Calculated properties

HSE06 predicts that an interstitial O atom close to the interface between SiO₂ and 4H-SiC(11-20) (1.7 Å into the 4H-SiC from interface 2, bonded to 3 Si at charge +2, bonded to 1 C + 1 Si at charge -2) (remark: one site in one model; shallow levels aren't counted; includes a wider rearrangement of the stack; the defect moves or rebonds away from this site) has a favored charge state with the Fermi energy at the 4H-SiC VBM of 2 e and a defect charge state with the Fermi level at the conduction band edge of 4H-SiC of -2 e.